Calculated properties

[r²SCAN] amorphous ternary oxide containing indium and gallium in a mole ratio of 3 to 1, 108 O atoms, sample 8, generated by quenching, no defect introduced (remark: not checked against measurements; a learned potential made the glass): initial-state σ(ΔEB) of O 1s across atoms = 0.32 eV, lowest O 1s binding energy relative to the mean over O atoms (initial state) = -0.88 eV, most positive initial-state O 1s chemical shift from the average binding energy of these oxygen atoms = 0.66 eV
[r²SCAN] amorphous ternary oxide containing indium and gallium in a mole ratio of 1 to 5, 108 O atoms, sample 5, generated by quenching, no defect introduced (remark: not checked against measurements; a learned potential made the glass): initial-state σ(ΔEB) of O 1s across atoms = 0.36 eV, lowest O 1s binding energy relative to the mean over O atoms (initial state) = -0.90 eV, most positive initial-state O 1s chemical shift from the average binding energy of these oxygen atoms = 0.70 eV